Simulation summary

Zn3Se2Te (space group C222) by DFT (PBEsol) => density ρ 6.112 g cm⁻³, average nearest-neighbor distance 2.515 Å, length of lattice vector a 4.008 Å, lattice constant b 7.126 Å, c lattice constant 9.163 Å, average distance from the Zn site to its first coordination shell 2.548 Å
SrGaB2S3O3 (space group P1) by DFT (r2SCAN) => density ρ 3.479 g cm⁻³, average nearest-neighbor distance 1.685 Å, length of lattice vector a 5.214 Å, lattice constant b 5.541 Å, c lattice constant 6.418 Å, nearest-neighbor distance averaged over O atoms 1.342 Å